Calculated properties

At the PBEsol on rescaled r2SCAN geometries level, a freestanding 0.87-nm-thick (111)-oriented thin film of titanium disilicide in Fddd, #70 (a<b<c axis convention, 14 atomic layers, both sides ending in Si with the cut 0.28 Å above the next Si layer, ordered layer of adsorbed Cl (4.4 atoms/nm²) on the top surface) shows a density of states at the Fermi level (per atom of the conductor) of 0.467 states/(eV atom).